{"formula": "alpha-cristobalite SiO2(101) with 4.9 surface NH2 sites/nm²", "case": "methoxo(methyl)bis(methylcyclopentadienyl)hafnium adsorbed, 1.63 nm² of surface per supercell", "xc": "ωB97M-V//r2SCAN+rVV10", "remark": "not checked against measurements; the slab has a lower form; the surface is metastable, as it has a lower form", "adsorption energy for molecular (undissociated) adsorption, negative if favorable [eV]": -1.05}
{"formula": "a-HfO2 (F coverage: 6.7 nm⁻²)", "case": "tricarbonyl(trimethylenemethane)ruthenium adsorbed on a full inhibitor layer of aniline (bound by aniline → aniline*; 3.3 per nm²), less one molecule per cell,, 1.19 nm² of surface per supercell", "xc": "rev-vdW-DF2//r2SCAN+rVV10", "remark": "not checked against measurements; one patch of a glass that a learned potential made; the slab has a lower form", "adsorption energy for molecular (undissociated) adsorption, negative if favorable [eV]": -0.64}
{"formula": "clean Ru(0001) surface", "case": "TiI4 adsorbed on a full inhibitor layer of aniline (bound by aniline → C6H6N* + ½ H2; 1.9 per nm²), 1.57 nm² of surface per supercell", "xc": "optB88-vdW//r2SCAN+rVV10", "remark": "not checked against measurements", "adsorption energy for molecular (undissociated) adsorption, negative if favorable [eV]": -2.90}
{"formula": "clean Cu(100) surface", "case": "bis(ethylcyclopentadienyl)ruthenium adsorbed on a full inhibitor layer of butanethiol (bound by BuSH → C4H9S* + ½ H2; 5.9 per nm²), less one molecule per cell,, 1.01 nm² of surface per supercell", "xc": "r2SCAN+rVV10", "remark": "not checked against measurements; crowded by its periodic images; the reference layer relaxed to a lower form", "adsorption energy for molecular (undissociated) adsorption, negative if favorable [eV]": -0.70}
{"formula": "W(110), with half a layer of O in threefold hollows (2×1)", "case": "tetrakis(dimethylamido)hafnium adsorbed on a full inhibitor layer of aniline (bound by aniline → C6H6N* + ½ H2; 3.5 per nm²), less one molecule per cell,, 1.70 nm² cell", "xc": "rev-vdW-DF2//r2SCAN+rVV10", "remark": "not checked against measurements", "adsorption energy for molecular (undissociated) adsorption, negative if favorable [eV]": -0.90}
{"formula": "bare TiN(100) surface", "case": "H2 adsorbed on a full inhibitor layer of diethyl sulfide (bound by Et2S → C2H5S* + C2H5*; 2.2 per nm²), 1.78 nm² of surface per supercell", "xc": "optB88-vdW//r2SCAN+rVV10", "remark": "r2SCAN+rVV10 missed its lab check on layers' densities and losses", "adsorption energy for molecular (undissociated) adsorption, negative if favorable [eV]": -0.09}